When MoOCl2 surface species on a Mo3Si(110) slab with silicon termination is calculated with rev-vdW-DF2 (remark: this method missed its lab check; some starts fell apart, so it may be short-lived), the binding energy to the surface (negative if bound) is -3.87 eV and the E_f (vs. Mo(s), HCl(g), H2O(g), H2(g)) is -2.79 eV.